DFT results

When AuZnAl (space group F-43m) (on the lattice of PtZnAl) is calculated with rSCAN, the mean density of states in a window of roughly ±0.2 eV centred on EF is 0.313 states/eV per atom and the average band velocity magnitude at EF is 12.79 10⁵ m/s. We ran PBEsol on RuSi (space group Pnma) (remark: doubtful: it includes the strain energy of another functional's geometry) and found that its energy relative to the P213 phase is 106.8 meV atom⁻¹. When P4S5 (space group P21/m) (at 1 GPa) is calculated with HSE06, the computed lowest direct band-gap energy E_dir is 3.156 eV. We ran r2SCAN on PtPd3CuAl3 (space group P4mm) (-2.4% biaxial strain in the (100) plane) and found that its mean density of states in a window of roughly ±0.2 eV centred on EF is 0.345 states/eV per atom and its direction-averaged in-plane stress σip (positive for tension) is -0.833 GPa. When MgSiSb2 (space group Pna2_1) is calculated with PBE, the volume per atom is 31.0 Å³ per atom. When bismuth orthotantalate (space group Cmmm) is calculated with PBE, the mass density is 8.639 g/cm³, the mean NN distance is 2.057 Å, the cell parameter a is 7.257 Å, the cell length b is 7.396 Å, the c lattice constant is 3.251 Å and the mean bond length between the Bi site and its 6 nearest neighbours is 2.361 Å. In the lab, BiTaO4 (phase not stated) shows a density of 9.149 g/cm³ (from XRD lattice parameters). When Hf2TiNiSi4 (space group Pm) (+5.4% shear strain between [100] and [010]) is calculated with optB88-vdW, the mean density of states in a window of roughly ±0.2 eV centred on EF is 0.567 states/eV per atom. When TiVO4 (space group Cmmm) (+3% uniaxial strain along [001]) is calculated with optB88-vdW, the mean density of states in a window of roughly ±0.2 eV centred on EF is 0.625 states/eV per atom, the spin polarisation near the Fermi level is 99.97 % and the largest atomic spin magnetic moment is 0.962 μ_B. When Na2H2AsI (space group Pm) (on the lattice of Na2H2SbI) is calculated with PBE, the mean NN distance is 2.271 Å and the first-shell ⟨d⟩ at the As site is 1.550 Å. We ran PBE+D3(BJ) on 1T-palladium ditelluride (remark: without LO-TO splitting) and found that its ω_max(Γ) is 183 cm^-1. We ran PBE on InAl4Sb5 (space group Cm) (remark: doubtful) and found that its CBM effective mass is 0.20 mₑ. When gahnite (zinc aluminate) (+1.2% biaxial strain in the (001) plane) is calculated with HSE06@PBE, the computed lowest direct band-gap energy E_dir is 5.894 eV. We ran PBEsol on A-lanthanum sesquioxide (+3% uniaxial strain along [11-20]) and found that its computed lowest direct band-gap energy E_dir is 3.884 eV. Experiment gives La2O3 (C-form, Ia-3) an optical gap of 5.6 eV (film, onset of strong absorption, UV absorption edge). When W3TaS4Se4 (space group P3m1) (-0.8% biaxial strain in the (0001) plane) is calculated with PBE+D3(BJ), the mean density of states in a window of roughly ±0.4 eV centred on EF is 0.197 states/eV per atom, the energy relative to the unstrained structure is 2.133 meV atom⁻¹ and the direction-averaged in-plane stress σip (positive for tension) is -2.124 GPa. When W2GeSi3 (space group Cmmm) is calculated with SevenNet-0 (machine-learned potential), the incompressibility is 188 GPa. When V4HfCN4 (space group R3m) is calculated with GFN1-xTB (tight binding) (remark: doubtful: it relaxed to a cell whose proportions differ from the given one's by over 8%), the volume per atom is 8.7 Å³ per atom.